First-principles data

V₂CrSi₆ in C222
functional: BEEF-vdW
density of electronic states g(E) within roughly 0.2 eV on either side of the Fermi level: 0.589 states/eV per atom